At the PBEsol ΔSCF on r2SCAN+rVV10 geometries level, a surface Hf atom (bonded to 3 O and 4 F, and to P of the adsorbate; 2.1 Å below the adsorbate-free surface's top heavy atom) beside intact adsorbed PH3 on F-terminated m-HfO2(-111) (18.3 F nm⁻²) (coverage 0.76 per nm²) (remark: its lab check passed, but had no case like this; the surface is metastable, as it has a lower form; a bond of the surface opens; less sure for a transition metal in a compound) shows a Hf 4f7/2 chemical shift referenced to the substrate's own Hf 4f7/2 line of 0.87 eV.